DFT-PBEsol predicts that an aluminum dopant on a cadmium site (Al_Cd) in CdNaK2F6 (space group I4/m) (1 in every 4 substituted) has a substitution energy of -8.65 eV.
r2SCAN+D3(BJ) gives Pt3SnS3Se5 (space group Pm) a unit cell dimension a of 6.364 angstrom, a cell parameter along the b axis of 3.680 angstrom and a unit-cell edge length c of 11.11 angstrom.
DFT-PBEsol predicts that Sn substituting for Hf (site 1 of 2) in Hf2CSe (space group R3m) (1 in 14) has a mean density of states in a window of roughly ±0.4 eV centred on EF of 0.216 states/eV per atom.
DFT-HSE06 gives D019 Ti3In (space group P63/mmc) a mean density of states in a window of roughly ±0.2 eV centred on EF of 0.522 states/eV per atom.
PET-OMAD-S (machine-learned potential) predicts that Ti6ZrHfGe4 (space group Amm2) has a cell volume per atom of 16.7 A^3/atom.
DFT-r2SCAN gives the (100) surface plane of ZnRh2Ta (space group I4/mmm) (film thickness 8.1 Å) an E_vac − EF of 4.63 eV.
DFT-PBEsol predicts that TaTi2Ge6 (space group C222) has a compression modulus of 141 GPa.
DFT-r2SCAN predicts that neutral interstitial gallium (Ga_i) in AlGa3PAs3 (space group Pc) (32-atom cell, μi = μi(pure element)) has a formation energy E_f of 2.74 eV.
DFT-PBEsol predicts that a film, in (100) orientation, of PdTa8 (around 10 Å in thickness) has a unit cell dimension a of 3.353 angstrom, a cell parameter along the b axis of 9.633 angstrom, an average nearest-neighbor distance ⟨dNN⟩ of 2.752 angstrom and a thickness excluding van der Waals radii of 7.782 angstrom.
MVS predicts that MnMgSe2O8 (space group I-4m2) has a largest atomic spin magnetic moment of 4.593 Bohr magnetons.
DFT (LDA) predicts that the (100) surface plane of InPd2Ti2 (space group P4/mbm) (film thickness 11.0 Å) has a mean density of states in a window of roughly ±0.2 eV centred on EF of 1.250 states/eV per atom.
DFT-HSE06 gives AgSnSiSe4 (space group C2) a cell volume per atom of 29.6 A^3/atom.
DFT-r2SCAN gives the (11-20) surface plane of In2CaGe2 (space group P-3m1) (film thickness 8.9 Å) a mean density of states in a window of roughly ±0.2 eV centred on EF of 0.051 states/eV per atom.
SOGGA predicts that a (110) film of TiMo2 (about 11 Å thick) has a calculated band gap Eg of 0.00 eV.
DFT-r2SCAN gives a germanium dopant on a carbon site (Ge_C) in MnCO3 (space group P2/c) (1 in every 6 substituted) (remark: not the ground state) a calculated max. energy gap near EF of 2.389 eV and a calculated energy of the lowest unoccupied state relative to the highest occupied state of 2.389 eV.
r2SCAN+D3(BJ)-ATM predicts that a neutral sulfur monovacancy (V_S) (site 5 of 5) in Sn3Hf2S10 (space group P-3m1) (45-atom cell, μi = μi(pure element)) has a formation energy E_f of 1.94 eV.
DFT-r2SCAN predicts that the (10-10) surface plane of Al3RhSc3Si2 (space group P-62m) (film thickness 11.4 Å) has a calculated band gap Eg of 0.00 eV.
optB88-vdW predicts that the (110) surface plane of AgAuSr (space group Pnma) (film thickness 7.9 Å) has a mean density of states in a window of roughly ±0.2 eV centred on EF of 0.408 states/eV per atom.
SG4 gives a film, in (100) orientation, of MoTa7 (approx. thickness: 9 Å, orientation: {110} (parent cubic basis), substitution: Mn for outermost Mo) an E_vac − EF of 4.61 eV.
BEEF-vdW predicts that the (110) surface of Mg3Sc4Ru (space group P4/mmm) (6.8 Å film) has a mean density of states in a window of roughly ±0.2 eV centred on EF of 1.260 states/eV per atom.
DFT-HSE06 predicts that the (001) surface plane of VNbSi (space group Pnma) (film thickness 7.9 Å) (remark: doubtful: the average over energy may be far from the value at the Fermi level itself, and can even change the other way) has a mean density of states in a window of roughly ±0.2 eV centred on EF of 0.412 states/eV per atom.
DFT-r2SCAN predicts that Mn substituting for Ti in Ca2TiIr3 (space group P63/mmc) (1 in 6) (remark: doubtful) has a substitution energy of 0.93 eV.
HISS predicts that neutral antisite nickel on the silicon sublattice (Ni_Si) (next to 3 Co and 1 Ni) in NiCoHf2Si2 (space group R3m) (24-site supercell) has a mean density of states in a window of roughly ±0.4 eV centred on EF of 0.129 states/eV per atom, a spin polarization ratio near the Fermi energy of 56.89 %, a total magnetization of the cell of 4 Bohr magnetons and a largest atomic spin magnetic moment of 1.695 Bohr magnetons.
r2SCAN+rVV10 predicts that infinite-layer CuCaO2 has a mean density of states in a window of roughly ±0.4 eV centred on EF of 0.176 states/eV per atom.